Simulation summary

Crystal; Symmetry; Case; Method; Result
GaAlBiSb; Cc; +4.5% shear strain between [001] and [010]; HISS; "computed minimum direct band gap 0.730 eV; energy difference ΔE with respect to the unstrained lattice 6.985 meV per atom; τ 1.669 GPa"
Na2LiTlI4; Cmmm; -; RS-DDH; computed minimum direct band gap 4.768 eV
RbAgS; P-6m2; -; MS0; computed minimum direct band gap 0.669 eV
K2YBiS4; P2/m; -; evGW0@PBEsol; computed minimum direct band gap 3.319 eV
CsGeP; P3m1; -; DFT-LDA; computed minimum direct band gap 0.544 eV
CaAl2Te4; Cccm; -; HSE03+SOC; computed minimum direct band gap 2.031 eV
Hf3SnO8; P-43m; -; HSE; computed minimum direct band gap 5.821 eV
Ba4Se2BrCl3; Cm; lattice parameters set to Sr4Se2BrCl3 values; HSE; computed minimum direct band gap 3.894 eV